DFT results

1. Ca3SiO (space group Imma), -2.4% uniaxial strain along [010]: DFT (r2SCAN) total energy per atom referenced to zero strain 4.991 meV atom⁻¹, uniaxial tensile stress (negative in compression) -3.281 GPa
2. Cd₈S₆SeTe (space group R3m), -2% uniaxial strain parallel to [0001]: DFT (r2SCAN) total energy per atom referenced to zero strain 2.173 meV atom⁻¹, uniaxial tensile stress (negative in compression) -1.269 GPa
3. AgCu₂PS₄ (space group Pmn2₁), +0.8% uniaxial strain parallel to [010]: BEEF-vdW total energy per atom referenced to zero strain 0.212 meV atom⁻¹, uniaxial tensile stress (negative in compression) 0.499 GPa
4. LaCoNiAs2 (space group I-4m2), -3% uniaxial strain along [001], other dimensions held: hybrid DFT (HSE06) (remark: doubtful) total energy per atom referenced to zero strain 6.051 meV atom⁻¹, uniaxial tensile stress (negative in compression) -3.389 GPa
5. ordered Ga₀.₂₅Al₀.₇₅N (space group P4̄m2), +1% isotropic strain within the (100) plane: PET-OMat-S (machine-learned potential) total energy per atom referenced to zero strain 2.888 meV atom⁻¹, mean in-plane normal stress in the tension-positive convention 4.162 GPa
6. YGe3 (space group Cmcm), +2% uniaxial strain along [010]: CHGNet 0.3.0 (machine-learned potential) total energy per atom referenced to zero strain 0.873 meV atom⁻¹, uniaxial tensile stress (negative in compression) 0.674 GPa
7. Be₂SnSiAs₄ (space group I4̄), +0.8% isotropic strain within the (110) plane: DFT (PBEsol) total energy per atom referenced to zero strain 1.325 meV atom⁻¹, mean in-plane normal stress in the tension-positive convention 1.296 GPa
8. InGa₃As₂Sb₂ (space group R3m), -1.5% isotropic strain within the (112̄0) plane: PET-OMat-S (machine-learned potential) total energy per atom referenced to zero strain 3.784 meV atom⁻¹, mean in-plane normal stress in the tension-positive convention -1.447 GPa
9. CaSnO₃ (space group R3̄), +2% isotropic strain within the (0001) plane: DFT (PBEsol) total energy per atom referenced to zero strain 9.534 meV atom⁻¹, mean in-plane normal stress in the tension-positive convention 5.652 GPa
10. SrRu₂O₆ (space group P3̄1m), -3% isotropic strain within the (0001) plane: PET-MAD-S 1.6+D3(BJ) (machine-learned potential) total energy per atom referenced to zero strain 18.99 meV atom⁻¹, mean in-plane normal stress in the tension-positive convention -7.455 GPa
11. GaAlS₂Se (space group Cm), +1% isotropic strain within the (100) plane: DFT (r2SCAN) total energy per atom referenced to zero strain 1.294 meV atom⁻¹, mean in-plane normal stress in the tension-positive convention 0.886 GPa
12. Ta₂Co (space group I4/mcm), biaxially strained by +2% in the (110) plane, cell otherwise fixed: PET-OMAD-S (machine-learned potential) total energy per atom referenced to zero strain 15.87 meV atom⁻¹, mean in-plane normal stress in the tension-positive convention 8.175 GPa
13. rock-salt SrO (space group Fm-3m), -0.8% uniaxial strain along [111]: rigid-ion Morse (force field) total energy per atom referenced to zero strain 0.255 meV atom⁻¹, uniaxial tensile stress (negative in compression) -0.593 GPa
14. c-Zr3N4 (space group I-43d), +2% biaxial strain in the (001) plane, other dimensions held: PET-OMat-S (machine-learned potential) total energy per atom referenced to zero strain 10.74 meV atom⁻¹, mean in-plane normal stress in the tension-positive convention 6.797 GPa
15. CdMgSSe (space group R3m), -1.5% isotropic strain within the (0001) plane: DFT (LDA) total energy per atom referenced to zero strain 3.425 meV atom⁻¹, mean in-plane normal stress in the tension-positive convention -1.477 GPa
16. In₂GaTe₂Se (space group P3̄m1), +1.5% isotropic strain within the (112̄0) plane: DFT (LDA) total energy per atom referenced to zero strain 2.845 meV atom⁻¹, mean in-plane normal stress in the tension-positive convention 1.339 GPa
17. GaAlB₂N₄ (space group Amm2), -1.6% isotropic strain within the (001) plane: DFT (r2SCAN) total energy per atom referenced to zero strain 7.131 meV atom⁻¹, mean in-plane normal stress in the tension-positive convention -8.454 GPa
18. Mg₂CdZnSe₄ (space group Cm), biaxially strained by +1.6% in the (001) plane, cell otherwise fixed: DFT (r2SCAN) total energy per atom referenced to zero strain 4.726 meV atom⁻¹, mean in-plane normal stress in the tension-positive convention 1.758 GPa
19. Te₂Se (space group R3m), -2% isotropic strain within the (0001) plane: r2SCAN+D3(BJ) total energy per atom referenced to zero strain 6.508 meV atom⁻¹, mean in-plane normal stress in the tension-positive convention -1.724 GPa
20. Ba₃V₂O₈ (space group R3̄m), +0.75% uniaxial strain parallel to [11̄00]: DFT (r2SCAN) total energy per atom referenced to zero strain 0.220 meV atom⁻¹, uniaxial tensile stress (negative in compression) 0.594 GPa
21. Cu₂CdSnTe₄ (space group I4̄2m), +1.5% uniaxial strain parallel to [100]: DFT (r2SCAN) total energy per atom referenced to zero strain 0.759 meV atom⁻¹, uniaxial tensile stress (negative in compression) 0.544 GPa
22. CaZnOS (space group P6₃mc), +0.75% uniaxial strain parallel to [112̄0]: MACE-MPA-0 (machine-learned potential) total energy per atom referenced to zero strain 0.286 meV atom⁻¹, uniaxial tensile stress (negative in compression) 0.681 GPa
23. Ti₂Pt₂GeSi (space group P4̄m2), +2.4% isotropic strain within the (001) plane: TPSS total energy per atom referenced to zero strain 8.962 meV atom⁻¹, mean in-plane normal stress in the tension-positive convention 4.345 GPa
24. ordered Ge₀.₁₂₅Si₀.₈₇₅ (space group Pmm2), +1% uniaxial strain parallel to [001]: GAM total energy per atom referenced to zero strain 0.689 meV atom⁻¹, uniaxial tensile stress (negative in compression) 1.341 GPa